amorphous ternary oxide containing indium and zinc in a mole ratio of 1 to 2, O atom (bonded to 2 In and 2 Zn; to 1 In and 3 Zn without the defect; 2.90 Å from the defect) at interstitial H (charge -1; as a hydroxyl; nearest metals Zn at 2.3 Å, Zn at 2.5 Å, In at 2.6 Å, In at 2.6 Å and In at 2.8 Å); r2SCAN meta-GGA (remark: such values missed their lab check; a learned potential made the glass; it may ionize in a larger cell; metals trap two of the electrons, and in HSE06 such forms are almost never as stable as charge +1; includes a lasting rearrangement of the glass); nuclear quadrupole coupling constant C_Q of ¹⁷O: -2.84 MHz; asymmetry parameter of the nuclear quadrupole interaction: 0.57
amorphous In-Ga-Zn oxide (In:Ga:Zn = 1:3:6), O atom (neighbours Ga at 1.83 Å (which has 4 O), Zn at 2.03 Å (4 O), In at 2.10 Å (6 O)), defect-free, quenched sample 7; HSE06 ΔSCF on r²SCAN geometries (remark: not checked against measurements; a learned potential made the glass); core-electron binding energy shift ΔCEBE of O 1s from the O mean in the defect-free film: -0.34 eV